Calculated properties

crystal & symmetry & system & functional & remark & result \\
\hline
zinc-blende aluminum phosphide & - & Zn$_{\mathrm{i}}$, BTE-RTA, T = 300 K, q = +2, n$_{def}$ = 1e20 cm⁻³, carrier-phonon scattering not included & HSE06 (partly with r²SCAN force constants) + T-matrix and Boltzmann transport & the same calculation in r2SCAN missed its lab check on dopants that give free carriers; the defect's scattering is probably a little low & phonon frequency (below which 50% of the heat is carried) 2.1 THz; phonon mean free path (below which 50% of the heat is carried) 280 nm \\
amorphous phase of In-Ga-Zn-O with 2:1:2 cation stoichiometry & - & Zn atom (bonded to 4 O; to 5 O without the defect; 2.20 Å from the defect) at an O vacancy with one H 2.9 Å away (charge -1; as H on metal; the missing O was bonded to 2 Ga and 1 Zn; the metals nearest to the vacant site are In at 2.1 Å, In at 2.1 Å, Zn at 2.2 Å, Zn at 3.3 Å and Ga at 3.4 Å) & HSE06 on r²SCAN geometries & such values missed their lab check; a learned potential made the glass; it may ionize in a larger cell; metals trap two of the electrons, and in HSE06 such forms are almost never as stable as charge +1; includes a lasting rearrangement of the glass & quadrupole coupling C_Q of ⁶⁷Zn -29.6 MHz \\
the reactant complex of the gas-phase oxidative addition Rh(MeCp) + CH3CH2I → Rh(C2H5)(MeCp)I & - & triplet & ωB97X-D3(BJ) & - & entropy at 298 K and 1 bar relative to the separated reactants -148.4 J/(mol K); total Hirshfeld charge on the first reactant's atoms -0.16 e; net spin population on the first reactant's atoms 1.88 \\
amorphous phase of In-Ga-Zn-O with 5:1:3 cation stoichiometry & - & In atom (with a share of the trapped electrons; neighbours O at 2.15, 2.16, 2.35 and 2.35 Å; nearest metal Zn at 2.96 Å; 1.63 Å from the defect) at an O vacancy with one H 3.8 Å away (charge -1; as H on metal; the missing O was bonded to 1 Ga and 2 Zn; the metals nearest to the vacant site are In at 1.6 Å, In at 1.8 Å, Zn at 1.9 Å, Zn at 3.5 Å and In at 3.6 Å) & r²SCAN ΔSCF & not checked against measurements; a learned potential made the glass; it may ionize in a larger cell; metals trap two of the electrons, and in HSE06 such forms are almost never as stable as charge +1; without the cell's charged background, about 0.2 eV higher per unit of positive charge & core-level In 3d binding-energy shift (relative to its element's mean in the defect-free film) -0.41 eV \\
CaMgSi$_2$O$_6$ in non-crystalline form & - & one H2 molecule, at one cell's bottleneck, in a ring of 2 Ca, 1 Mg, 4 Si and 7 O atoms, centred 1.47 Å from the nearest atom of the undisturbed glass, closest contact H to O 1.75 Å & transition-state theory on r²SCAN+rVV10 & not checked against measurements; a learned potential made the glass; bonds of the glass change; uncertain by an order of magnitude or more; a real film may be far more permeable & log10 of the permeability in mol/(m s Pa) (that cell's, dilute gas, 25 °C) -31.9; log10 of the permeability in mol/(m s Pa) (that cell's, dilute gas, 200 °C) -25.2; log10 of the permeability in mol/(m s Pa) (that cell's, dilute gas, 400 °C) -21.8; log10 of the permeability in mol/(m s Pa) (that cell's, dilute gas, 900 °C) -18.3 \\
amorphous Si$_3$N$_4$ with NH$_2$ and NH surface densities of 4.3 and 4.3 nm⁻², respectively & - & C atom (in a molecule with no bond to the surface; bonded to 3 H and C; one of 2 alike) of intact adsorbed Ru(EtCp)2, coverage 0.86 × 10¹⁴ cm⁻² & HSE06 ΔSCF on r²SCAN+rVV10 geometries & its lab check passed, but had no case like this; one small patch, and a learned potential made the glass; the surface is metastable, as it has a lower form & core-level C 1s binding energy (from the vacuum level of the adsorbate-free surface, calibrated to one measured line) 289.15 eV \\
first transition state in the aqueous cleavage of the W-O bond of WO2(OH)-OWO2OH (a cluster model of WO3) by two HF & - & 3 further explicit waters, etchant at 1 mol/L, its parts already together, a path on which the metal first binds the new group; at this point: W-F forms and H transfer & B3LYP-D4/C-PCM & - & W-O distance (bond to the leaving group) 1.924 Å; magnitude of the imaginary frequency 114 cm-1; W-F distance (forming bond) 3.046 Å; angle between the forming bond and the bond to the leaving group 69 degrees \\
gaseous Ti(OMe)4(AsH3)⁺ & - & doublet, in loosely held pieces, cation of: (arsine)tetramethoxotitanium & ωB97X-D3(BJ) & - & shortest Ti-O distance 1.744 Å; Ti-As distance 4.595 Å \\
baddeleyite (zirconia) & - & Nb$_{\mathrm{Zr}}$, charge 0, spin 1/2, about C1 symmetry, nucleus: O with 1 Nb at 2.13 Å and 3 Zr at 2.16 to 2.27 Å, 2.13 Å from the atom with the most spin & r²SCAN on HSE06 geometries & - & net spin on the atom (in its Voronoi cell) 0.025 electrons \\
GaAs(110) surface with every topmost Ga capped by one OH and every topmost As by one H & - & Cl atom (in Cl3Ti; bonded to Ti; accepting an H bond from O; one of 3 alike) of the adsorbed product of the step O-H* + TiCl4 → O-TiCl3* + HCl, coverage 0.74 × 10¹⁴ cm⁻² & r²SCAN+rVV10 & the surface is metastable, as it has a lower form; the product may have lower forms & bond length Cl-Ti 2.22 Å; hydrogen-bond length from H to its acceptor (accepted from O) 2.57 Å; height above the adsorbate-free surface's top heavy atom 2.4 Å \\
intermediate of the gas-phase oxidative addition Ir(C2H4)Cp + CH4 → IrH(C2H4)(CH3)Cp & - & on the singlet surface, new bonds made with the old ones still present & PW6B95-D3(BJ)//ωB97X-D3(BJ) & not checked against measurements & enthalpy at 298 K relative to the separated reactants -23.3 kJ/mol \\
Si-N hydrolysis step in acidic wet etching of SiCN (modeled by the SiF$_3$-N(CH$_3$)$_2$ cluster) with aqueous H$_3$O⁺ & - & with 3 extra explicit water molecules and 1 M etchant, via an associative route & LC-ωPBE-D3(BJ)/SMD//B3LYP-D4 & this method missed its lab check; ωB97M-V's Si-N barriers are far below those from measured etch rates & Gibbs energy barrier at 25 °C (largest rise from the reactants or any minimum reached first, even off the path) 63.3 kJ/mol; log10 of the Eyring rate per bond in s⁻¹ (25 °C, 1 mol/L of etchant) 1.7 \\
rhombohedral indium gallium zinc oxide & R3m & Co$_{\mathrm{In}}$, ordered cell, neutral defect & PBEsol (partly with r²SCAN force constants) + T-matrix & not checked against measurements; the real, disordered material conducts heat much less well & lowest resonant phonon-scattering frequency (sharp or broad, from the scattering phase shifts) 4.0 THz \\
amorphous gallium-zinc oxide (1:5 Ga:Zn) & - & Zn atom (bonded to 3 O and 1 H; to 4 O without the defect; 1.84 Å from the defect) at an O vacancy with one H 2.4 Å away (charge -1; as H on metal; the missing O was bonded to 4 Zn; the metals nearest to the vacant site are Zn at 1.6 Å, Zn at 1.6 Å, Zn at 1.8 Å, Zn at 2.3 Å and Zn at 3.2 Å) & r2SCAN & such values missed their lab check; a learned potential made the glass; the structure isn't a minimum in HSE06; it may ionize in a larger cell; metals trap two of the electrons, and in HSE06 such forms are almost never as stable as charge +1 & quadrupole coupling C_Q of ⁶⁷Zn -16.8 MHz; field-gradient asymmetry η 0.53 \\
free-standing Hf$_{0.5}$Zr$_{0.5}$O$_2$ slab (parent phase: monoclinic P21/c, orientation: ($\bar{1}$11), cation layers: 6) & - & Hf and Zr in alternate planes, with 2 H2O taken up on each face, doped with 2 Y for Hf and 1 O vacancy per 44 Å² cell, dopants in the middle layers & PBEsol on r²SCAN+rVV10 geometries & not checked against measurements; sensitive to the arrangement of H; its sign can depend on which middle layer the dopants took & change on doping in the vacuum-level step (face with the higher vacuum level before doping minus face with the lower vacuum level before doping) -0.18 eV \\
cubic ordered In$_{0.25}$Al$_{0.75}$As & P$\bar{4}$3m & Rh$_{\mathrm{Al}}$, chemically ordered alloy & r²SCAN with HSE06 band edges + a polaron self-interaction correction & less sure for a partly filled d or f shell; may be too deep; a charge may not be stable & transition level above valence band (+1/0) 0.65 eV; transition level below conduction band (+1/0) 1.50 eV \\